{"formula": "In0.0625Al0.4375Ga0.5N/InGaN (In content 18.75%) heterojunction, (10−10) orientation, at the in-plane lattice constant of GaN", "xc": "HSE06 with spin–orbit coupling", "remark": "this method failed a lab check: barrier for holes", "hole barrier from the first layer into the second [eV]": -0.400}
{"formula": "GaN/In0.125Ga0.875N on GaN(0001)", "xc": "HSE06 with spin–orbit coupling", "remark": "this method failed a lab check: barrier for holes", "hole barrier from the first layer into the second [eV]": -0.154}
{"formula": "In0.125Al0.3125Ga0.5625N/InGaN (In content 18.75%) heterojunction, (0001) orientation, at the in-plane lattice constant of ZnO", "xc": "HSE06 with spin–orbit coupling", "remark": "this method failed a lab check: barrier for holes", "hole barrier from the first layer into the second [eV]": -0.205}
{"formula": "InGaN (In content 18.75%)/AlGaN (Al content 75%) heterojunction, (0001) orientation, at the in-plane lattice constant of GaN", "xc": "HSE06 with spin–orbit coupling", "remark": "this method failed a lab check: barrier for holes", "hole barrier from the first layer into the second [eV]": 0.600}